Simulation summary

With rev-vdW-DF2//r2SCAN+rVV10, we obtain for ClF3 on dried a-SiO2, free OH density 1.4 × 10¹⁴ cm⁻², with strained, exposed Si (coverage 0.69 per nm², intact) (remark: the same calculation in r2SCAN+rVV10 missed its lab check; one small patch, and a learned potential made the glass; the surface is metastable, as it has a lower form; at best metastable, as a reacted form is lower in r2SCAN+rVV10) an Ead (negative values indicate attraction to the surface) of -0.53 eV.